Calculated properties

crystal; symmetry; case; experiment; method; result
Sm₂ZrN₃; C2/m; -; -; PBE; "density 8.22 g/cm³; energy above competing phases -13 meV/atom; states at Fermi level 0.19 per eV per atom"
HgSe₆Br₂; C2/m; -; -; optB86b-vdW; "density 5.67 g/cm³; energy above competing phases 35 meV/atom"
VReF₆; P4/mmm; -; -; r2SCAN+U; density 4.59 g/cm³
Lu₃NiAl₃Ge₂; P6̄2m; -; -; r2SCAN; "density 8.27 g/cm³; energy above competing phases -40 meV/atom; cohesive energy 4.80 eV/atom; states at Fermi level 0.37 per eV per atom"
PaOF₃; Pnma; -; -; r2SCAN+rVV10; "density 6.25 g/cm³; cohesive energy 6.41 eV/atom"
CuBS3; Cc; -; -; r2SCAN; "density 3.44 g/cm³; energy above competing phases 146 meV/atom; cohesive energy 4.04 eV/atom"
indium(III) bromide (InBr₃); C2/m; -; density 4.74 g/cm³ (298 K), cohesive energy 2.59 eV per atom (heats of formation); r2SCAN+rVV10; "density 4.76 g/cm³; cohesive energy 2.78 eV/atom"
Sr₂Mn₂O₅; Cmcm; -; -; r2SCAN+U; "density 5.03 g/cm³; energy above competing phases 119 meV/atom"
CuAu-ordered copper indium sulfide; -; -; CuInS2 (chalcopyrite, I-42d): density 4.71 g/cm³; PBE; "density 4.61 g/cm³; energy above competing phases -71 meV/atom; cohesive energy 3.48 eV/atom; states at Fermi level 0.005 per eV per atom"
Y₃Mg₂Ga₃; P6₃/mcm; -; -; PBE; "density 4.55 g/cm³; energy above competing phases 134 meV/atom; cohesive energy 3.35 eV/atom; states at Fermi level 0.99 per eV per atom"
CsV(SO4)2; P-3; -; -; r2SCAN; "density 3.40 g/cm³; energy above competing phases -54 meV/atom; cohesive energy 4.76 eV/atom"
H₃BOF₄; Cc; -; -; PBE; "density 1.51 g/cm³; energy above competing phases -25 meV/atom; cohesive energy 4.33 eV/atom"
AgFe2F3; C2; -; -; r2SCAN+U; "density 3.47 g/cm³; energy above competing phases 525 meV/atom"
paraelectric hexagonal yttrium manganite; P6₃/mmc; -; YMnO3 (hexagonal, P63cm): density 5.14 g/cm³ (single crystal); r2SCAN+U; "density 5.10 g/cm³; energy above competing phases 15 meV/atom"
ReCl4; P2/c; -; -; r2SCAN+rVV10; "density 4.45 g/cm³; cohesive energy 3.53 eV/atom"
CsCu₂VSe₄; Ama2; -; -; PBEsol; density 5.09 g/cm³
Ti₄P₃; I4̄3d; -; density 4.615 g/cm³ (X-ray); PBE; "density 4.62 g/cm³; energy above competing phases 21 meV/atom; cohesive energy 5.69 eV/atom; states at Fermi level 0.67 per eV per atom"
Li4Ca3V2N6; C2/m; -; -; r2SCAN; "density 3.14 g/cm³; energy above competing phases 10 meV/atom; cohesive energy 4.50 eV/atom"
SrCaCr₂O₄; P4/mmm; -; -; r2SCAN+rVV10; "density 4.88 g/cm³; cohesive energy 5.49 eV/atom"
LiScZrO4; P2/c; -; -; r2SCAN; "density 4.01 g/cm³; energy above competing phases 23 meV/atom; cohesive energy 6.67 eV/atom"
MnFe₃Co₂; P3̄m1; -; -; r2SCAN; "density 8.05 g/cm³; cohesive energy 4.55 eV/atom; states at Fermi level 0.65 per eV per atom"
elpasolite Cs₂KCoF₆; -; no spin; -; r2SCAN+U; density 4.54 g/cm³
Cu2Cr4TeSe5Cl2; P21; -; -; r2SCAN; "density 5.27 g/cm³; energy above competing phases 35 meV/atom; cohesive energy 3.58 eV/atom"
Li₉Mn₂P₄Cl; I4/m; -; -; r2SCAN+rVV10; "density 2.21 g/cm³; cohesive energy 3.21 eV/atom"
Ba2Ir4B; F-43m; no spin; -; r2SCAN; "density 12.10 g/cm³; cohesive energy 5.79 eV/atom; states at Fermi level 0.61 per eV per atom"
rock-salt SnTe; Fm-3m; -; density 6383 kg/m³, or 6.383 g/cm³ (rock salt, 300 K), cohesive energy 568 kJ/mol, or 2.94 eV per atom (heats of formation); r2SCAN+rVV10; "density 6.45 g/cm³; energy above competing phases -123 meV/atom; cohesive energy 3.27 eV/atom; states at Fermi level 0.00 per eV per atom"
V₂O₃(OH)₂; C2/m; -; -; r2SCAN+U+rVV10; "density 3.58 g/cm³; energy above competing phases 43 meV/atom"
TlAg5Te3; P21/m; -; -; PBE; "density 8.20 g/cm³; energy above competing phases 27 meV/atom; cohesive energy 2.53 eV/atom; states at Fermi level 0.02 per eV per atom"
Na₂ScInBr₆; C2/m; -; -; r2SCAN+rVV10; "density 3.89 g/cm³; energy above competing phases 40 meV/atom; cohesive energy 3.41 eV/atom"
BiAl₂AsO₆; P3̄; -; -; r2SCAN+rVV10; "density 5.42 g/cm³; cohesive energy 5.34 eV/atom"
SrCa2SnO; P4/mmm; -; -; r2SCAN; "density 4.18 g/cm³; energy above competing phases 29 meV/atom; cohesive energy 4.16 eV/atom; states at Fermi level 0.01 per eV per atom"
MnCr₂TiS₆; P3̄1m; -; -; r2SCAN+rVV10; "density 3.71 g/cm³; energy above competing phases 33 meV/atom; cohesive energy 4.63 eV/atom"